C [Fd-3m], interstitial H at the 90° Shockley partial, Burgers vector 1/6⟨112⟩, line along ⟨110⟩, glide plane (111), core structure: glide set, with the double-period reconstruction, one defect per 10.1 Å of line | HSE06 on r2SCAN geometries (remark: the same calculation in r2SCAN missed its lab check in Si) | defect–dislocation binding energy for q = 0, positive for attraction 2.93 eV | defect–dislocation binding energy for q = +1, positive for attraction 2.32 eV | defect–dislocation binding energy for q = -1, positive for attraction 3.48 eV
a-ZrSiO4, one Kr atom, at one cell's bottleneck, in a ring of 1 Zr, 6 Si and 7 O atoms, centred 1.67 Å from the nearest atom of the undisturbed glass, closest contact Kr to O 2.67 Å | r2SCAN on r2SCAN+rVV10 geometries (remark: not checked against measurements; a learned potential made the glass) | gas permeation barrier, taken as the maximum insertion energy along the easiest path through the glass with respect to the free gas 3.44 eV | ETS − E_min for diffusion (TS: highest point of the easiest path through the glass, min: lowest-energy site) 3.11 eV
Al3Lu [Pm-3m], vacancy-N pair (v_Lu–N_i) | LAK + defect scattering theory (remark: not checked against measurements) | specific residual resistivity (dilute limit) 23.9 μΩ cm per at.%
bare AlN(10-10) surface, Co atom (in C12H10Co2O6; bonded to 6 C) of reacted dicobalt hexacarbonyl tert-butylacetylene (rearranged), θ = 0.59 nm⁻² | r2SCAN ΔSCF on r2SCAN+rVV10 geometries (remark: not checked against measurements; other products may be lower; less sure, as electrons probably drifted into a level that the hole pulls down; less sure for a transition metal in a compound) | core-level Co 2p3/2 binding-energy shift (relative to Co bonded to 5 C and Co in gaseous CCTBA) -0.98 eV | final-state (screening) part of the Co 2p3/2 shift (relative to Co bonded to 5 C and Co in gaseous CCTBA) -1.07 eV